Simulation summary

## YSc3Hf [Pmma]
r²SCAN results
4d orbital population per Y atom (occupied states): 2.4
band center ε_4d − E_F of occupied Y states: -1.07 eV
3d orbital population per Sc atom (occupied states): 1.9
band center ε_3d − E_F of occupied Sc states: -0.85 eV
5d orbital population per Hf atom (occupied states): 2.9
band center ε_5d − E_F of occupied Hf states: -1.01 eV

## Ti2CrMn5B2 [P4/mbm]
r²SCAN results
2p orbital population per B atom (occupied states): 2.8
band center ε_2p − E_F of occupied B states: -3.87 eV

## Ca2Fe2Ni15 [R-3m]
r²SCAN results
3d orbital population per Fe atom (occupied states): 6.6
band center ε_3d − E_F of occupied Fe states: -3.32 eV
3d orbital population per Ni atom (occupied states): 8.9
band center ε_3d − E_F of occupied Ni states: -2.14 eV

## RbCuIrCl6 [C2]
r2SCAN+rVV10 results
3p orbital population per Cl atom (occupied states): 5.4
chlorine 3p band centre (filled states only, valence band top at zero): -3.27 eV